DFT results

Crystal  System  Functional  Remark  Bader charge of the attacked Nb [e]  Bader charge of the leaving O [e]
amorphous phase of Nb2O5  reaction Nb-O + H2S → Nb-SH + H-O of one molecule with one Nb-O bond, bare site, d(Nb–O) = 1.83 Å at one site picked for a low product energy, attacked Nb coordination 5 O, leaving O coordination 2 Nb, ∠ to bond 109°  r2SCAN+rVV10  a learned potential made the glass  2.73  -1.10